Simulation summary

According to PBE+D3, Al₅GaN₆ (space group P31m) has a calculated bandgap energy of 3.79 eV.

At the PBE0@PBE level, a two-dimensional (2D) nanosheet of ordered GeTe₀.₇₅S₀.₂₅ shows a calculated bandgap energy of 1.93 eV.

Measurements on bulk Ta2Si (I4/mcm) find a band gap of 0 eV (metallic, no gap). According to DFT (r2SCAN), the (101) surface plane of Ta₂Si (space group I4/mcm) (5.9 Å slab) has a calculated bandgap energy of 0.00 eV.

According to DFT (LDA), LiAlH₄ (space group P4̄3m) has a calculated bandgap energy of 3.51 eV.

At the DFT (PBEsol) level, the (010) surface plane of ordered Sc₀.₅In₀.₅N (space group C2/m) (8.2 Å slab) shows a calculated bandgap energy of 0.00 eV.

As measured, Al0.75Ga0.25As (alloy, F-43m) has a band gap of 2.0 eV (300 K, indirect, Schottky barrier photoresponse). At the MS2 level, ordered Al₀.₇₅Ga₀.₂₅As (space group P4̄3m) shows a calculated bandgap energy of 1.54 eV.

At the DFT (PBEsol) level, the (100) surface plane of NaLiAsPN₄ (space group I4̄) (12.4 Å slab) shows a calculated bandgap energy of 1.17 eV.

In experiments on TiO2 (C2/m), the band gap is 3.0 eV (TiO2 (B), n-type). At the PBE+U level, TiO₂(B) shows a calculated bandgap energy of 3.21 eV.